Formula & System & Functional & Remark & Result \\
\hline
H-terminated Si(001)-(2×1) with rebonded SB steps & reaction Si3H8(g) + H* → Si2H5* + SiH4(g) (exchange with a surface group; the molecule's Si atom gives one of its own H atoms to the leaving group, and takes the surface's) at a surface Si atom that is rebonded to a step, lateral cell area of 4.73 nm² & transition-state theory on rev-vdW-DF2//r²SCAN+rVV10 & not checked against measurements & log10 of the reaction rate per free site in s⁻¹ from the gas at 1 Torr and 400 °C -8.1; log10 of the reaction rate per free site in s⁻¹ from the gas at 1 Torr and 600 °C -5.9; log10 of the reaction rate per free site in s⁻¹ from the gas at 1 Torr and 800 °C -4.5; log10 of the reaction rate per free site in s⁻¹ from the gas at 1 Torr and 1000 °C -3.4; log10 of the surface reaction rate constant in s⁻¹, starting from the adsorbed state, at 400 °C 0.1; log10 of the surface reaction rate constant in s⁻¹, starting from the adsorbed state, at 600 °C 2.9 \\
noncrystalline SiO2 surface with 4.1 OH per 100 Å² & etch step (*O)2Si(OH)2 + H2O(g) → (*O)Si(OH)3 + *OH (H2O breaking the Si-O back bond, with a neighbouring group of the surface as the proton's relay; once the site has reacted with 1 H2O), Si site with initial Si-O bond lengths of 1.61, 1.63, 1.63 and 1.63 Å, cleavage of the 1.63 Å bond, 1.45 nm² surface cell & transition-state theory on rev-vdW-DF2//r²SCAN+rVV10 & r2SCAN+rVV10 missed its lab check on barriers; one patch of a glass that a learned potential made; one site of one small amorphous model; the surface is metastable, as it has a lower form & log10 of the reaction rate per free site in s⁻¹ from the gas phase at 1 Torr and 250 °C -8.8; log10 of the reaction rate per free site in s⁻¹ from the gas phase at 1 Torr and 600 °C -4.8; log10 k (k in s⁻¹, reaction from the adsorbed state, 25 °C) -16.6; log10 k (k in s⁻¹, reaction from the adsorbed state, 250 °C) -4.6; log10 k (k in s⁻¹, reaction from the adsorbed state, 600 °C) 1.7 \\
(2×1) phase of H-capped Si(001) & reaction GeH3SiH3(g) + H* → SiH3* + GeH4(g) (exchange with a surface group; the two bonds swap partners) at a surface Ge atom next to Ge, lateral cell size 2.36 nm² & transition-state theory on HSE06-D3(BJ)//r²SCAN+rVV10 with a ωB97M-V cluster correction & not checked against measurements & log10 of the reaction rate per free site (s⁻¹) from the gas phase at 1 Torr and 400 °C -13.8; log10 of the reaction rate per free site (s⁻¹) from the gas phase at 1 Torr and 600 °C -9.9; log10 of the reaction rate per free site (s⁻¹) from the gas phase at 1 Torr and 800 °C -7.5; log10 of the reaction rate per free site (s⁻¹) from the gas phase at 1 Torr and 1000 °C -5.7; base-10 logarithm of the forward reaction rate constant (s⁻¹) from the adsorbed complex at 400 °C -6.1; base-10 logarithm of the forward reaction rate constant (s⁻¹) from the adsorbed complex at 600 °C -1.6 \\
Ge(001)-(2×1):H surface, apart from the reacting sites & reaction AsH3(g) → AsH2* + H* (dissociative adsorption) at the two atoms of one dimer (bare Ge and bare Ge), lateral cell area of 2.56 nm² & transition-state theory on HSE06-D3(BJ)//r²SCAN+rVV10 & r2SCAN+rVV10 missed its lab check on barriers & log10 of the reaction rate per free site in s⁻¹ from the gas at 1 Torr and 300 °C 3.9; log10 of the reaction rate per free site in s⁻¹ from the gas at 1 Torr and 400 °C 3.7; log10 of the reaction rate per free site in s⁻¹ from the gas at 1 Torr and 500 °C 3.5; log10 of the surface reaction rate constant in s⁻¹, starting from the adsorbed state, at 300 °C 6.8; log10 of the surface reaction rate constant in s⁻¹, starting from the adsorbed state, at 400 °C 7.7; log10 of the surface reaction rate constant in s⁻¹, starting from the adsorbed state, at 500 °C 8.3 \\